Simulation summary

We ran r²SCAN+rVV10 and r²SCAN on Tl2CdSnTe4 (I-42m) and found that its largest longitudinal component of the piezoelectric stress tensor in any direction is 0.22 C/m², its largest longitudinal piezoelectric modulus d is 7.1 pC/N, its maximum shear piezoelectric coefficient d is 14.6 pC/N, its absolute value of the hydrostatic piezoelectric charge coefficient is 0.0 pC/N, its highest longitudinal piezoelectric coefficient g is 28.4 mV m/N and its largest squared thickness coupling factor is 0.4 %.